{"formula": "the reaction O2* → 2 O* on Ru(0001) precovered with 5.9 CH3 per nm²", "case": "1.02 nm² cell", "xc": "harmonic transition-state theory on r2SCAN+rVV10//rev-vdW-DF2", "remark": "the same calculation in rev-vdW-DF2 missed its lab check on clean surfaces' barriers", "log10 of the backward rate constant in s⁻¹ (300 °C, per site at unit coverages)": -17.9}